DFT results

According to PBEsol, the (110) facet of CoAg3Zn4 [#123] (6.0 Å thick film) has a magnetic moment of 0.12 μB/atom.
At the HSE06 level, Ti4RuCoCu2 [#99] shows a magnetic moment of 0.22 μB/atom.
At the HSE06+D3(BJ) level, a two-dimensional (2D) nanosheet of TiVPtSe6 [#8] (1L nanosheet) (remark: doubtful: the run may have ended in a false, metastable or unconverged electronic or spin state) shows a magnetic moment of 0.13 μB/atom.
At the LDA level, the (010) facet of Mn2B [#70] (3.5 Å thick film) shows a magnetic moment of 1.52 μB/atom.
At the HISS level, CuV2O6 [P-1] shows a magnetic moment of 0.11 μB/atom.
According to HSE06, a (11-20) film of Ta2VC2 (about 9 Å thick (on the ordered crystal's own axes), with Nb for the outermost Ta) has a magnetic moment of 0.11 μB/atom.
According to r2SCAN+rVV10, Ti3Pd2 [#123] has a magnetic moment of 0.25 μB/atom.
At the HSE12s level, La3NdS4F4 [#107] shows a magnetic moment of 0.25 μB/atom.
At the PBEsol level, MnAu2Sn6 [#71] shows a magnetic moment of 0.29 μB/atom.
According to HSEsol, the (100) facet of NaCoF3 [#62] (5.6 Å thick film) (remark: not the ground state) has a magnetic moment of 0.60 μB/atom.
According to HISS, the (10-10) facet of CoPt5 [#189] (8.2 Å thick film) has a magnetic moment of 0.89 μB/atom.
According to PBEsol, Co3Ni2 [R-3m] has a magnetic moment of 1.22 μB/atom. Measurements on Co0.6Ni0.4 (alloy, Fm-3m) find a saturation moment per atom of 1.33 μB.